DFT results

Formula & Space group & System & Theory & Calculated lowest direct bandgap [eV] \\
\hline
orthorhombic In$_{2}$NAs & Pmc2$_{1}$, #26 & (110) slab, thickness t = 6.7 Å & hybrid DFT (HSE06) & 1.536 \\
monoclinic InGa$_{2}$Te$_{2}$Se & Cm, #8 & 2D sheet, 2-layer stack & r2SCAN+D3(BJ) & 1.570 \\
orthorhombic cesium bromodiiodide & Pnma, #62 & - & HISS+SOC & 3.179 \\
tetragonal InAl$_{2}$As$_{2}$Sb & I$\bar{4}$m2, #119 & (100) slab, thickness t = 6.3 Å & HSE03 & 0.871 \\
tetragonal Na$_{2}$AgPO$_{4}$ & I$\bar{4}$2m, #121 & (100) slab, thickness t = 4.8 Å & DFT (PBEsol) & 3.000 \\
tetragonal silver zinc phosphate & I$\bar{4}$, #82 & (100) slab, thickness t = 5.1 Å & hybrid DFT (HSE06) & 3.991 \\
monoclinic Sc$_{4}$N$_{2}$Se$_{3}$ & C2/m, #12 & - & HSEsol & 2.311 \\
trigonal Ga$_{3}$As$_{2}$Sb & P31m, #157 & (10$\bar{1}$0) slab, thickness t = 18.5 Å & HISS & 1.380 \\
monoclinic PbBiO$_{2}$F & P2$_{1}$/m, #11 & (010) slab, thickness t = 7.7 Å & r2SCAN+rVV10 & 3.208 \\
SiS & Cmc21 & sheet, 1 layer & HSE06+D3 & 1.076 \\
CdSiN2 & I-42d & (110) surface, 13.5 Å film & DFT (PBEsol) & 1.635 \\
CdZn2SSe2 & I-4m2 & - & HISS & 2.555 \\
Ga2PAs & - & (010) film, about 14 Å thick ({11-20} on the underlying hexagonal axes) & hybrid DFT (HSE06) & 1.390 \\
monoclinic CaScCuSe$_{3}$ & P2$_{1}$/m, #11 & (010) slab, thickness t = 7.7 Å & HISS & 2.817 \\
MgZn2S2Se & Imm2 & (100) surface, 11.7 Å film & hybrid DFT (HSE06) & 3.361 \\
Ba3NF3 & P21/m & (010) surface, 8.0 Å film & hybrid DFT (HSE06) & 1.575 \\